Simulation summary

Compound, Symmetry, Case, Functional, Remark, Result
WMoSe3Te, -, "sheet, -0.75% uniaxial strain along a shortest lattice vector", PET-OMat-S (machine-learned potential), -, strain energy per atom 0.537 meV per atom; 2D uniaxial stress σ (positive in tension) -0.706 N/m
As5In6P, P3m1, under biaxial strain of +1.2% in the (0001) plane, r2SCAN+D3(BJ)-ATM, -, strain energy per atom 3.101 meV per atom; average in-plane stress (σxx + σyy)/2 (tensile > 0) 1.460 GPa
Al4CdO8Zn, Cm, shear strain of +1.12% between the [010] and [100] directions, DFT (PBEsol), -, strain energy per atom 0.142 meV per atom; shear stress σs 0.399 GPa
RhCu, Pmma, "+2.4% uniaxial strain along [010], other dimensions held", MACE-MPA-0 (machine-learned potential), -, strain energy per atom 5.487 meV per atom; axial stress under uniaxial loading (tensile positive) 5.296 GPa
F4NaSc, R-3m, +0.8% axial strain in the [0001] direction, PET-MAD-S 1.6 (machine-learned potential), -, strain energy per atom 0.192 meV per atom; axial stress under uniaxial loading (tensile positive) 0.625 GPa
Sn3Ge4Si3, Cm, "+3% biaxial strain in the (11-20) plane, other dimensions held", PET-MAD-S 1.6 (machine-learned potential), -, strain energy per atom 19.74 meV per atom; average in-plane stress (σxx + σyy)/2 (tensile > 0) 3.869 GPa
B3N2P, Cm, "+2.4% uniaxial deformation along [010], cell otherwise fixed", MACE-MPA-0+D3(BJ) (machine-learned potential), doubtful: it relaxed to a cell whose proportions differ from the given one's by over 8%, strain energy per atom 4.657 meV per atom; axial stress under uniaxial loading (tensile positive) 8.081 GPa
Fe2Ni2Pd3Pt, Pmm2, under biaxial strain of -0.8% in the (001) plane, EAM (force field), -, strain energy per atom 0.778 meV per atom; average in-plane stress (σxx + σyy)/2 (tensile > 0) -1.219 GPa